First-principles data

## CeFe2Ge2 (space group I4/mmm, no. 139)
r2SCAN meta-GGA results
shear modulus: 54.5 GPa
Young's modulus: 139 GPa
Poisson ratio: 0.28
density: 7.49 g/cm³
hydrostatic bulk modulus: 104 GPa
universal anisotropy index: 0.25

## La2ZnGe (space group P21/m, no. 11)
r2SCAN meta-GGA results
shear modulus: 29.5 GPa
Young's modulus: 74.9 GPa
Poisson ratio: 0.27
density: 6.31 g/cm³
hydrostatic bulk modulus: 54.5 GPa
universal anisotropy index: 0.50

## LaPd8P2 (space group C2/m, no. 12)
r2SCAN meta-GGA results
shear modulus: 48.5 GPa
Young's modulus: 131 GPa
Poisson ratio: 0.35
density: 9.77 g/cm³
hydrostatic bulk modulus: 150 GPa
universal anisotropy index: 0.51

## Ba5P2O2 (space group Ima2, no. 46)
r2SCAN+rVV10 results
shear modulus: 17.5 GPa
Young's modulus: 46.3 GPa
Poisson ratio: 0.33
density: 4.69 g/cm³
hydrostatic bulk modulus: 44.6 GPa
universal anisotropy index: 0.19

## A15 Mo3Ge
r2SCAN meta-GGA results
shear modulus: 127 GPa
Young's modulus: 327 GPa
Poisson ratio: 0.28
density: 9.96 g/cm³
hydrostatic bulk modulus: 253 GPa
universal anisotropy index: 0.13
measured: density = 9.7 g/cm³ (cubic)

## RuS2 (space group Pnnm)
r2SCAN meta-GGA results
shear modulus: 117 GPa
Young's modulus: 286 GPa
Poisson ratio: 0.22
density: 5.95 g/cm³
hydrostatic bulk modulus: 172 GPa
universal anisotropy index: 0.50
measured: RuS2 (laurite, Pa-3): density = 6.248 g/cm³ (X-ray density)

## LaAuO2 (space group Immm, no. 71)
r2SCAN meta-GGA results
shear modulus: 27.1 GPa
Young's modulus: 73.5 GPa
Poisson ratio: 0.36
density: 8.16 g/cm³
hydrostatic bulk modulus: 77.8 GPa
universal anisotropy index: 2.1

## ScTeSe4 (space group C2/m, no. 12)
r2SCAN+rVV10 results
shear modulus: 14.0 GPa
Young's modulus: 37.3 GPa
Poisson ratio: 0.33
density: 5.23 g/cm³
hydrostatic bulk modulus: 33.4 GPa
universal anisotropy index: 3.6

## Ti2NbB4 (space group Immm, no. 71)
r2SCAN meta-GGA results
shear modulus: 225 GPa
Young's modulus: 519 GPa
Poisson ratio: 0.15
density: 5.54 g/cm³
hydrostatic bulk modulus: 249 GPa
universal anisotropy index: 0.12

## Na2In(CO3)(PO4) (space group P21/m, no. 11)
r2SCAN meta-GGA results
shear modulus: 19.1 GPa
Young's modulus: 50.3 GPa
Poisson ratio: 0.32
density: 3.29 g/cm³
hydrostatic bulk modulus: 39.4 GPa
universal anisotropy index: 2.4

## BaZn3Ge2 (space group C2/m)
r2SCAN meta-GGA results
shear modulus: 23.9 GPa
Young's modulus: 62.8 GPa
Poisson ratio: 0.31
density: 6.32 g/cm³
hydrostatic bulk modulus: 56.4 GPa
universal anisotropy index: 0.68

## BaRu2Ga2C (space group P4/mmm, no. 123)
r2SCAN meta-GGA results
shear modulus: 81.8 GPa
Young's modulus: 196 GPa
Poisson ratio: 0.20
density: 7.82 g/cm³
hydrostatic bulk modulus: 90.7 GPa
universal anisotropy index: 0.96